Simulation summary

1. Br1 Cl1 H4 Hg2 N2 (space group Pmm2), +2.4% biaxial strain parallel to (001), zero out-of-plane strain: HSE06 hybrid DFT average distance from each atom to its closest neighbor 1.543 Å, minimum first-shell coordination distance d$_{min}$ of H 1.023 Å, longest H bond length in the first coordination shell 1.023 Å